First-principles data

Mg$_3$Ti$_3$In$_2$ in Pm by r2SCAN meta-GGA → magnetic moment per atom 0.00 μ_B/atom
La$_2$Pd$_3$Ge$_2$ in C2/m by r2SCAN meta-GGA → elastic stiffness constant C$_{44}$ 29.3 GPa, elastic stiffness constant C$_{55}$ 26.6 GPa, elastic stiffness constant C$_{66}$ 30.8 GPa, elastic stiffness constant C$_{15}$ -5.1 GPa, elastic stiffness constant C$_{25}$ -16.3 GPa, elastic stiffness constant C$_{35}$ 8.0 GPa